1. IrTiO4 in Cmmm, #65: vdW-DF-cx (remark: without LO-TO splitting) maximum zone-center phonon frequency (no LO-TO splitting) 776 1/cm
2. Pb5SSe2Te2 in R3m, #160: MACE-MPA-0 (machine-learned potential) (remark: without LO-TO splitting) maximum zone-center phonon frequency (no LO-TO splitting) 211 1/cm
3. ScLaH4 in R-3m, #166: PET-OMat-S (machine-learned potential) (remark: without LO-TO splitting) maximum zone-center phonon frequency (no LO-TO splitting) 1194 1/cm
4. Cu2Co in C2/m, #12: PET-OMat-S (machine-learned potential) (remark: without LO-TO splitting) maximum zone-center phonon frequency (no LO-TO splitting) 273 1/cm